DFT results

[DFT-r2SCAN] hexagonal Ni₂B (P6₃/mmc): lattice constant a = 2.576 Å, lattice parameter c = 9.488 Å, mass density = 7.811 g/cc, mean nearest-neighbour distance = 1.999 Å, average distance d_avg from B to the 6 nearest atoms = 1.999 Å [measured: Ni2B (I4/mcm): density = 7.9 g/cm³ (298 K)]
[TASK] NiO2, sheet, two layers, turned 180°, O over Ni: electron affinity (EA) = 6.94 eV
[LAK] cubic Li₂AuSb (F-43m): N(E) within ~0.4 eV of EF = 0.068 states/eV per atom
[MGGAC] orthorhombic Mn₂FeGe₃ (Cmmm): magnetization M = 1.03 Bohr magnetons per atom
[DFT-PBEsol] monoclinic TaWAs₂ (P2₁/c), SL with (m, n) = (2, 2): ΔHf = -0.28 eV/atom
[DFT-HSE06] tetragonal ZrRu₂SiGe (P4/mmm), SL with (m, n) = (1, 1) (remark: doubtful: the k-mesh, or the interpolation on it, may be too coarse): N(E) within ~0.4 eV of EF = 0.293 states/eV per atom
[DFT-r2SCAN] monoclinic La₂NiPtGe₄ (C2/m), SL with (m, n) = (2, 2): calculated VBM–CBM gap = 0.00 eV
[DFT-PBEsol] tetragonal Fe₂Pt₃Co (P4/mmm): volume per atom = 13.3 Å3/atom